With rev-vdW-DF2, we obtain for the band of the Si-O stretch of OH bonded to Hf and Si (one mode per cell) at the reacting site after the step Hf-O-H* + SiCl4 → Hf-O-SiCl3* + HCl (earlier: HfCl4 binds at O-H and loses Cl as HCl, then H2O replaces the grafted group's Cl with OH, releasing HCl (three times)) on α-cristobalite SiO2(101) with 4.9 single silanols per nm² (1.6 nm² cell) (remark: not checked against measurements; the product may have lower forms) an IR intensity per cell with the field normal to the surface of 51 km/mol.